DFT results

| Crystal | Space group | System | Theory | Remark | Result |
|---|---|---|---|---|---|
| ZrTiN2H2 | P4mm | - | DFT-r2SCAN | doubtful: two programs disagree under PBEsol | refractive index at 589 nm 3.523 |
| Hf2As | P4/nmm | - | TPSS | - | refractive index at 589 nm 3.374; refractive index at 193 nm 1.863; extinction coefficient at 193 nm 2.461 |
| Ca2AgCu3P4 | P-4m2 | point defect Sb_P (site 3 of 3), doped with 25% antimony | DFT-PBEsol | doubtful | refractive index at 589 nm 3.158 |
| Cd2Si | Fm-3m | - | MS-PBEl | doubtful | refractive index at 589 nm 4.213; refractive index at 193 nm 0.515 |
| rutile tin dioxide | - | point defect Ge_O, doped with 25% germanium | TPSS | doubtful | refractive index at 589 nm 2.681 |
| rhombohedral BiAlO3 | R3c | Se substituting for Al, 1 in 8 | DFT-r2SCAN | - | refractive index at 589 nm 2.229; extinction coefficient at 589 nm 0.122; refractive index at 193 nm 2.520; extinction coefficient at 193 nm 1.643 |
| Rh6CoNiAl8 | I4/mmm | - | DFT-r2SCAN | doubtful | refractive index at 589 nm 2.767 |
| ScHf2B6 | P-31m | point defect W_Hf, substitution level 1/12 | DFT-r2SCAN | - | refractive index at 589 nm 3.773; refractive index at 193 nm 2.033; extinction coefficient at 193 nm 1.851 |